Calculated properties

* InGaZnO4 (#10), (Sn(Ga)–Li(Zn)) defect complex, Ga and Zn ordered in rows, charge +1, spin 1/2, about C1 symmetry, nucleus: Li with 4 O at 1.91 to 2.14 Å, part of the defect, 2.14 Å from the atom with the most spin: r²SCAN on HSE06 geometries ⁷Li isotropic hyperfine coupling constant -2.25 MHz, lithium-7 axial hyperfine parameter (A∥ − a_iso)/2 1.58 MHz, quadrupole coupling constant χ(⁷Li) -0.14 MHz, Voronoi spin population of the atom -0.004 electrons
* bare (001) surface of monoclinic HfO2, C atom (bonded to H and 2 C, and to Hf of the surface; one of 2 alike) of intact adsorbed Ru(EtCp)2, coverage 0.95 per nm²: HSE06 ΔSCF on r²SCAN+rVV10 geometries (remark: not checked against measurements; the surface is metastable, as it has a lower form; partly dissociated, with a bond stretched by over 18%; a bond of the surface opens) core-level C 1s binding-energy shift (relative to C bonded to H, 2 C and Ru in gaseous Ru(EtCp)2, a mean over 2 such atoms) -0.01 eV
* HfZrO4 (#7), (F(O)–Al(Hf)) defect complex, polar orthorhombic phase, Hf and Zr in alternate (001) planes, charge +1, spin 1/2, on the O site with 2 Hf and 1 Zr at a mean 2.11 Å, about C1 symmetry, nucleus: Hf with 7 O at 2.01 to 2.46 Å, 2.46 Å from the atom with the most spin: HSE06 (remark: a lower, rearranged state exists; the isotropic part lacks core polarization) ¹⁷⁷Hf A-tensor eigenvalue of smallest magnitude -7.79 MHz, principal component of A(¹⁷⁷Hf) with the second-largest magnitude -8.16 MHz, ¹⁷⁷Hf A-tensor eigenvalue of largest magnitude -9.84 MHz
* Si(111) with an overlayer of Si3N4, N atom (bonded to 2 H at 1.03 to 1.04 Å and 2 Si at 1.82 to 1.83 Å; bonded to the added H; 3.0 Å into the amorphous Si3N4 from the interface) at interstitial H (charge +1; 3.3 Å into the amorphous Si3N4 from the interface) in a stack: PBEsol ΔSCF on HSE06 geometries (remark: atoms' shifts narrowly missed their lab check; one small model of the interface) N 1s BE shift vs. the same atom without the defect 2.90 eV, N 1s core-level shift in the initial-state approximation, with respect to the same atom in the absence of the defect 2.73 eV, core-hole screening contribution to the N 1s shift with respect to the same atom in the absence of the defect 0.17 eV
* V_Al near the interface of coherently strained Al0.25Ga0.75N on GaN(0001), 6.1 Å into the Al0.25Ga0.75N from interface 2, the N face, (000-1), of GaN against Al0.25Ga0.75N, at a site bonded to 4 N: r2SCAN (remark: one site in one model; the same calculation in HSE06 missed its lab check) Et − Ev (0/-1), GaN 0.90 eV, Et − Ev (-1/-2), GaN 1.30 eV, Et − Ev (-2/-3), GaN 1.61 eV
* gas-phase protolysis NbCp(CO)4 + CH3OH → Nb(CH3O)(CO)4 + CpH: ωB97X-D3(BJ) entropy of activation at 298 K and 1 bar (singlet pathway, from separated reactants) -164.4 J/(mol K), ZPVE term in the enthalpy barrier for the singlet channel with respect to infinitely separated reactants -10.5 kJ mol⁻¹
* sapphire (Al2O3), Mo(Al), charge 0, spin 3/2, about C3 symmetry, nucleus: Al with 6 O at 1.82 to 1.99 Å, 3.27 Å from the atom with the most spin, mean of 3 alike: DD-PBE0 on HSE06 geometries (remark: the sign means little, as η is near 1) ²⁷Al nuclear quadrupole coupling constant (NQCC) -2.99 MHz
* W (#223), B–vacancy complex, the lowest of the inequivalent W sites, B next to 8 W, including the vacancy's formation, B taken from B2H6 with release of H2: RPBE on rescaled r²SCAN geometries (remark: not checked against measurements) energy of solution ΔE_sol (ZPE not included) 2.43 eV, ZPE-corrected solution energy (ZPE from r2SCAN) 2.07 eV